Computed values

With DFT-PBEsol, we obtain for a supported Ru cluster (4 atoms) on clean TiO2(110) in the rutile structure (lowest form found, unreacted with the surface) (remark: the same calculation in r2SCAN+rVV10 missed its lab check; depends on the slab's thickness) a binding energy per atom relative to isolated adatoms (positive = bound) of 1.72 eV, a single-atom removal energy, referenced to an isolated adatom on the surface of 2.91 eV, a formation energy per atom with respect to bulk metal of 2.74 eV, a mean adsorption energy per atom relative to free atoms (positive = exothermic) of 5.03 eV and a fragmentation energy into adsorbed clusters of 2 and 2 atoms of 1.95 eV.
With DFT-HSE06, we obtain for V_O defect in amorphous In-Ga oxide, In/Ga = 1/5 (mean over 9 sites with 1 In + 2 Ga around the O site) (remark: a learned potential made the glass; probably too shallow; leaves out levels buried in the valence band) an occupied defect Kohn–Sham eigenvalue relative to the CBM, charge 0 of -2.07 eV.
Calculations on Si–O bond cleavage in Si(OSiH3)F2-OSiH3 (a cluster model of SiO2) by H2F3⁻ in aqueous solution (3 further explicit waters, etchant at 1 mol/L, associative path) with PBE0-D3(BJ)/SMD//B3LYP-D4 (remark: this method missed its lab check) yield a ΔG_RC relative to isolated reactants (T = 25 °C) of 28.5 kJ/mol, a ΔG‡(TS1) vs. separated reactants (Si–F formation + H transfer, 25 °C) of 39.5 kJ/mol, a free-energy difference at 25 °C (first intermediate, an adduct, minus separated reactants) of 11.9 kJ/mol, a Gibbs free energy of TS2 (Si–F bond formation and 2 H transfers) relative to the separated reactants at 25 °C of 40.0 kJ/mol, a ΔG of the second intermediate vs. separated reactants (adduct, 25 °C) of 14.1 kJ/mol and a free energy of adduct intermediate IM3 with respect to the isolated reactants at 25 °C of 14.5 kJ/mol.
With HISS, we obtain for a C dangling bond (backed by three Si) near the interface of SiO2 on the polar faces of 4H-SiC (model 2) (0.9 Å into the 4H-SiC from interface 2, the C face, (000-1), of 4H-SiC against SiO2) (remark: one site in one model; the same calculation in HSE06 failed its lab check) an ε(0/-1) − E_VBM, 4H-SiC of 2.20 eV.